Simulation summary

[DFT-PBEsol] Si(001)-2×1 with all other surface sites capped by H, band of the bend of OH bonded to Ge (one mode per cell) at the reacting site after the step H2O(g) → OH* + H* (at the two atoms of one dimer (bare Ge and bare Ge)), 2.4 nm² cell (remark: the product may have lower forms): harmonic vibrational wavenumber ν̃ = 883 cm-1
[DFT-PBEsol] hydroxylated (101) face of α-cristobalite SiO2 with 4.9 OH nm⁻² present as single silanols, band of the antisymmetric deformation of CH3 bonded to C (mixed with the scissor of CH2 bonded to two C; 2 modes per cell) at the reacting site after the step O-H* + Si(nPr)Cl3 → O-Si(nPr)Cl2* + HCl, 1.6 nm² cell (remark: such values missed their lab check in r2SCAN+rVV10; the product may have lower forms): intensity-weighted band centre (harmonic) = 1424 cm-1
[RPBE at r2SCAN's lattice] m-HfO2, complex formed by substitutional Si on the Hf site and substitutional Y on the Hf site, charge -1, C1 symmetry, local vibrational mode: the 2nd highest of 3, mainly a stretch of O-Si (remark: its lab check passed, but had no case like this; the structure may be metastable in r2SCAN): ω_harm = 853 cm-1
[DFT-PBEsol] β-phase Si3N4 (0001) surface with areal densities of 6.0 NH2/nm² and 6.0 NH/nm², band of the less bonded N-H stretch of hydrogen-bonded NH2 bonded to Mo and Si (one mode per cell) at the reacting site after the step Mo(CO)6 → Mo(CO)5* + CO, 1.5 nm² cell (remark: such values missed their lab check in r2SCAN+rVV10; the product may have lower forms): harmonic vibrational wavenumber ν̃ = 3302 cm-1
[HSE06 at r2SCAN's lattice] α-Al2O3, complex formed by substitutional C on the O site and substitutional Zr on the Al site, charge -1, C1 symmetry, local vibrational mode: the 2nd highest of 2 (remark: its lab check passed, but had no case like this; may lie within the host's longitudinal optical band): ω_harm = 917 cm-1